Calculated properties

| Formula | Space group | Method | Lattice constant a [Å] | Lattice constant c [Å] | Density [g/cm³] | Mean distance to the nearest neighbour [Å] | Mean distance from Mo to its 12 nearest neighbours [Å] |
|---|---|---|---|---|---|---|---|
| MoCo intermetallic | P4/mmm, no. 123 | DFT (PBEsol) | 2.616 | 3.651 | 10.29 | 2.599 | 2.605 |